Calculated properties

ScInGaAlS₆ in R3, no. 146, biaxially strained by -0.5% in the (11-20) plane
functional: DFT-PBE
lattice constant c: 17.03 Å
density: 3.731 g/cm³
mean distance to the nearest neighbour: 2.463 Å
shortest distance from Ga to its first shell of neighbours: 2.445 Å
longest distance from Ga to its first shell of neighbours: 2.570 Å
strain normal to the (11-20) plane: 0.478 %

AlBN₂ in P-6m2, no. 187, at 2 GPa
functional: PBE+D3(BJ)
remark: doubtful
lattice constant c: 6.446 Å

MgZnO₂ in R3m, no. 160, biaxially strained by -1.5% in the (10-10) plane
functional: DFT-PBEsol
lattice constant c: 15.47 Å
density: 4.324 g/cm³
mean distance to the nearest neighbour: 1.960 Å
shortest distance from Mg to its first shell of neighbours: 1.956 Å
longest distance from Mg to its first shell of neighbours: 1.964 Å
strain normal to the (10-10) plane: 1.566 %

CoNiC₂O₆ in R-3, no. 148, biaxially strained by -0.8% in the (10-10) plane
functional: DFT-PBE
lattice constant c: 14.84 Å
density: 4.250 g/cm³
mean distance to the nearest neighbour: 1.455 Å
shortest distance from Ni to its first shell of neighbours: 2.076 Å
longest distance from Ni to its first shell of neighbours: 2.095 Å
strain normal to the (10-10) plane: 0.568 %